| Formula | Space group | Case | Method | Calculated band gap Eg [eV] |
|---|---|---|---|---|
| tetragonal ordered AlP0.75As0.25 | P-4m2, tetragonal | +1.6% uniaxial strain along [100] | DFT-LDA | 1.28 |